DFT results

Formula; Method; Shortest P-Ir distance (adsorbate P, surface Ir) [Å]; d(O–P) in the adsorbate [Å]
PO/Ir(111); rev-vdW-DF2; 2.29; 1.48